HSE06@PBE predicts that a sheet of InGaSSe (remark: doubtful) has an ionization potential of 6.40 eV.
GGA-PBEsol gives a free-standing 2D crystal of Pt3HfSe8 (in-plane strain: +1.6%, biaxial) an ionization potential of 5.40 eV.
HSE03 gives a sheet of PdTa2S5 (on the lattice of PdTa2Se5) an ionization potential of 5.99 eV.
LDA predicts that a free-standing 2D crystal of WCu2S2Se2 (remark: doubtful) has an ionization potential of 5.78 eV.
HSE06@PBE gives a free-standing 2D crystal of ordered Mo0.5W0.5Se2 an ionization potential of 5.34 eV.
HSE gives a free-standing 2D crystal of ordered Cd0.5Zn0.5Br2 an ionization potential of 7.86 eV.
HSE predicts that a free-standing 2D crystal of ordered WSe1.5Te0.5 (in-plane strain: -1%, biaxial) (remark: doubtful) has an ionization potential of 5.53 eV.
rev-vdW-DF2 gives a free-standing 2D crystal of NaSbSeTe (uniaxial strain of -2.4% parallel to the shortest primitive vector) an ionization potential of 4.76 eV.
HSE06@PBE predicts that a sheet of SnAsSe (on the lattice of GeAsSe) has an ionization potential of 5.54 eV.
revTPSS predicts that a free-standing 2D crystal of ordered GeS0.5Se0.5 (in-plane strain: +2.4%, biaxial) has an ionization potential of 5.08 eV.
GGA-PBEsol predicts that a free-standing 2D crystal of tungsten ditelluride (WTe2) (+3% uniaxial strain along the shortest lattice vector, other dimensions fixed) has an ionization potential of 4.81 eV.
LDA predicts that a free-standing 2D crystal of SnZrS4 has an ionization potential of 6.72 eV.
PBE0@PBE predicts that a free-standing 2D crystal of ordered GaSe0.5S0.5 (remark: doubtful) has an ionization potential of 7.01 eV.
r²SCAN gives a free-standing 2D crystal of ordered W0.5Mo0.5S2 (in-plane strain: +0.75%, biaxial) an ionization potential of 5.99 eV.
MS2 predicts that a free-standing 2D crystal of hafnium disulfide (HfS2) (in-plane strain: +2.25%, biaxial) has an ionization potential of 6.82 eV.
HSEsol gives a free-standing 2D crystal of ordered In0.5Ga0.5S (at the lattice parameters of InGaSe2) an ionization potential of 6.66 eV.
GGA-PBEsol predicts that a sheet of PbTiBr6 (+0.8% uniaxial strain along a shortest lattice vector) has an ionization potential of 6.66 eV.
vdW-DF-cx predicts that a free-standing 2D crystal of ordered PbS0.5Se0.5 (uniaxial strain of +1% parallel to the shortest primitive vector) (remark: doubtful) has an ionization potential of 4.43 eV.
HSEsol predicts that a free-standing 2D crystal of zirconium diselenide (ZrSe2) has an ionization potential of 6.06 eV.
GGA-PBE predicts that a free-standing 2D crystal of Ge2Bi3SbTe8 (in-plane strain: -1.5%, biaxial) has an ionization potential of 4.94 eV.
r²SCAN predicts that a free-standing 2D crystal of PtSnSe4 has an ionization potential of 5.75 eV.
GGA-PBEsol predicts that a sheet of SnSc2Te4 has an ionization potential of 5.04 eV.
optB86b-vdW predicts that a sheet of SnGeBi4Te8 (-1% uniaxial strain in its plane, at right angles to a shortest lattice vector) (remark: doubtful: the k-points may have missed a band edge, or a crossing of bands) has an ionization potential of 5.19 eV.
GGA-PBE gives a free-standing 2D crystal of BiSb3SeTe5 (remark: doubtful) an ionization potential of 5.00 eV.
revPBE gives a sheet of MoSe2 an ionization potential of 5.24 eV.
GGA-PBE predicts that a free-standing 2D crystal of BiSbS3 (remark: doubtful) has an ionization potential of 6.10 eV.
GGA-PBE predicts that a free-standing 2D crystal of HfSeTe has an ionization potential of 4.83 eV.
LDA gives a free-standing 2D crystal of gallium selenide (GaSe) (at the lattice parameters of GaS) an ionization potential of 5.62 eV.
WC predicts that a free-standing 2D crystal of ordered Zn0.5Hg0.5Br2 has an ionization potential of 6.85 eV.
LDA predicts that a free-standing 2D crystal of tin disulfide (SnS2) has an ionization potential of 6.87 eV.
GGA-PBEsol gives a free-standing 2D crystal of ordered InSe0.5S0.5 (in-plane strain: +2.4%, biaxial) (remark: doubtful) an ionization potential of 6.16 eV.
GGA-PBE gives a free-standing 2D crystal of CaH2O2 (in-plane strain: -1.5%, biaxial) an ionization potential of 4.88 eV.